compound	case	method	remark	Mg 2p XPS chemical shift relative to the defect-free host [eV]	Mg 2p initial-state CLS vs. defect-free bulk [eV]	final-state contribution to the Mg 2p core-level shift relative to the perfect crystal [eV]
rock-salt MgO	defect pair of Al incorporated on the Mg sublattice and H in an interstitial position (Al_Mg–H_i), charge 0, atom: Mg with 1 H at 1.72 Å and 6 O at 2.04 to 2.60 Å, 1.7 Å from the defect	r²SCAN ΔSCF	such values missed their lab check, which had only other elements; the frozen core may make Mg's shifts 10 to 20% too large	-0.18	-0.07	-0.11